Calculated properties

Formula & Symmetry & Case & Method & Remark & Result \\
\hline
delta-titanium dihydride & - & - & WC & doubtful: the average over energy may be far from the value at the Fermi level itself, and can even change the other way & mean density of states in a window of roughly ±0.2 eV centred on EF 0.566 states/eV per atom \\
HfZrZn6 & I4mm & - & DFT-PBEsol & - & mean density of states in a window of roughly ±0.2 eV centred on EF 0.341 states/eV per atom \\
PtNiGeSi & P21/m & -1.5% [010] uniaxial strain & DFT-PBEsol & - & mean density of states in a window of roughly ±0.2 eV centred on EF 0.358 states/eV per atom; energy difference ΔE with respect to the unstrained lattice 1.119 meV/atom; σ_uniaxial (tensile > 0) -1.840 GPa \\
B2 TiOs & Pm-3m & - & DFT (LDA) & - & mean density of states in a window of roughly ±0.2 eV centred on EF 0.205 states/eV per atom; mean carrier speed at the Fermi energy 7.842 10⁵ m/s; Voigt–Reuss–Hill shear modulus 145.4 GPa; isotropic Young's modulus in the Voigt–Reuss–Hill (VRH) scheme 372.3 GPa; c11 516.6 GPa; c12 165.0 GPa \\